NbSn2S6 [C2/m] | r2SCAN+D3(BJ) | density: 4.334 g/cm³ | mean distance to the nearest neighbour: 2.506 Å | lattice constant a: 13.34 Å | lattice constant b: 3.555 Å | lattice constant c: 8.671 Å | β of the conventional cell: 103.2 °
PtBaTeSe6 [P312] | r2SCAN | density: 5.640 g/cm³ | mean distance to the nearest neighbour: 2.600 Å | lattice constant a: 6.644 Å | lattice constant c: 7.192 Å | mean distance from the Se site to its 2 nearest neighbours: 2.571 Å
Mn12La [I4/mmm] | r2SCAN (remark: doubtful) | density: 6.250 g/cm³ | mean distance to the nearest neighbour: 2.645 Å | lattice constant a: 9.071 Å | lattice constant c: 5.154 Å | mean distance from the Mn site to its first shell of neighbours: 2.772 Å
NiAgAl4 [P4/mmm] | r2SCAN | density: 4.554 g/cm³ | mean distance to the nearest neighbour: 2.464 Å | lattice constant a: 4.035 Å | lattice constant c: 6.147 Å | mean distance from the Al site to its 9 nearest neighbours: 2.697 Å
HfTiScN [P-3m1] | r2SCAN | density: 7.386 g/cm³ | mean distance to the nearest neighbour: 2.389 Å | lattice constant a: 3.098 Å | lattice constant c: 15.44 Å | mean distance from the Hf site to its 12 nearest neighbours: 3.151 Å
Al5AuMoNb [Pmm2] | r2SCAN | density: 6.937 g/cm³ | mean distance to the nearest neighbour: 2.668 Å | lattice constant a: 3.719 Å | lattice constant b: 3.812 Å | lattice constant c: 8.792 Å | mean distance from the Au site to its 12 nearest neighbours: 2.817 Å
ZnPdLa2P2O2 [P-4m2] | r2SCAN | density: 6.314 g/cm³ | mean distance to the nearest neighbour: 2.408 Å | lattice constant a: 4.070 Å | lattice constant c: 8.631 Å | mean distance from the P site to its 4 nearest neighbours: 2.441 Å
Co4Ru [I4/m] | PBEsol | density: 10.42 g/cm³ | mean distance to the nearest neighbour: 2.455 Å | lattice constant a: 5.544 Å | lattice constant c: 3.492 Å | mean distance from the Ru site to its 12 nearest neighbours: 2.481 Å
Cu4Ti3SiGe [P-6] | r2SCAN | density: 6.676 g/cm³ | mean distance to the nearest neighbour: 2.418 Å | lattice constant a: 6.116 Å | lattice constant c: 3.828 Å | mean distance from the Ti site to its 15 nearest neighbours: 2.884 Å
GaAg2SbSe4 [Cmme] | r2SCAN | density: 6.781 g/cm³ | mean distance to the nearest neighbour: 2.700 Å | lattice constant a: 7.929 Å | lattice constant b: 11.26 Å | lattice constant c: 7.931 Å | mean distance from the Ga site to its 6 nearest neighbours: 2.721 Å
Fe8GaC4 [I4/m] | PBEsol | density: 7.646 g/cm³ | mean distance to the nearest neighbour: 1.934 Å | lattice constant a: 9.377 Å | lattice constant c: 2.789 Å | mean distance from the C site to its 6 nearest neighbours: 1.897 Å
Nb2Cr3Ru [R-3m] | r2SCAN | density: 8.688 g/cm³ | mean distance to the nearest neighbour: 2.579 Å | lattice constant a: 4.847 Å | lattice constant c: 12.48 Å | mean distance from the Nb site to its 16 nearest neighbours: 2.923 Å
K3SbO4 [P-43n], -3% (001) biaxial strain | HSE06 | density: 3.140 g/cm³ | mean distance to the nearest neighbour: 2.159 Å | shortest distance from K to its first shell of neighbours: 2.614 Å | longest distance from K to its first shell of neighbours: 2.714 Å | strain normal to the (001) plane: 1.714 %
TiSc2N3 [Cmcm] | r2SCAN | density: 4.675 g/cm³ | mean distance to the nearest neighbour: 2.161 Å | lattice constant a: 4.399 Å | lattice constant b: 13.18 Å | lattice constant c: 4.406 Å
La5AuS8 [I-4] | PBEsol | density: 6.037 g/cm³ | mean distance to the nearest neighbour: 2.812 Å | lattice constant a: 8.506 Å | lattice constant c: 8.727 Å | mean distance from the Au site to its 4 nearest neighbours: 2.753 Å
Ag7LaO12 [Im-3] | r2SCAN | density: 7.418 g/cm³ | mean distance to the nearest neighbour: 2.086 Å | lattice constant a: 7.863 Å | mean distance from the Ag site to its first shell of neighbours: 2.086 Å
CuCo3Cr2 [P4/mmm] | PBEsol | density: 9.050 g/cm³ | mean distance to the nearest neighbour: 2.424 Å | lattice constant a: 2.468 Å | lattice constant c: 10.37 Å | mean distance from the Co site to its 12 nearest neighbours: 2.461 Å
Rh3MnO8 [R-3m] | rev-vdW-DF2 | density: 5.973 g/cm³ | mean distance to the nearest neighbour: 1.948 Å | lattice constant a: 6.034 Å | lattice constant c: 13.00 Å | mean distance from the Rh site to its 6 nearest neighbours: 1.997 Å
ordered Hf0.5Ti0.5TaSeTe3 [P1] | r2SCAN+D3(BJ) | density: 7.819 g/cm³ | mean distance to the nearest neighbour: 2.688 Å | lattice constant a: 7.439 Å | lattice constant b: 7.444 Å | lattice constant c: 7.633 Å | mean distance from the Ta site to its 6 nearest neighbours: 2.735 Å
Ba2CoPO6 [Fm-3m] | PBEsol | density: 6.662 g/cm³ | mean distance to the nearest neighbour: 1.985 Å | lattice constant a: 7.715 Å | mean distance from the Ba site to its 12 nearest neighbours: 2.733 Å
Zr15Ru [Pm-3m] | r2SCAN | density: 6.798 g/cm³ | mean distance to the nearest neighbour: 2.955 Å | lattice constant a: 7.107 Å | mean distance from the Zr site to its first shell of neighbours: 3.231 Å
CuRb5O2Te [P4/mmm] | r2SCAN | density: 3.643 g/cm³ | mean distance to the nearest neighbour: 2.599 Å | lattice constant a: 5.666 Å | lattice constant c: 9.236 Å | mean distance from the Rb site to its 2 nearest neighbours: 2.846 Å
ZnRu2Nb [Fm-3m] | r2SCAN | density: 10.32 g/cm³ | mean distance to the nearest neighbour: 2.661 Å | lattice constant a: 6.145 Å | mean distance from the Nb site to its 8 nearest neighbours: 2.661 Å
SnCdS2 [Amm2] | r2SCAN+rVV10 | density: 5.431 g/cm³ | mean distance to the nearest neighbour: 2.628 Å | lattice constant a: 3.936 Å | lattice constant b: 3.918 Å | lattice constant c: 11.71 Å | mean distance from the Cd site to its 5 nearest neighbours: 2.740 Å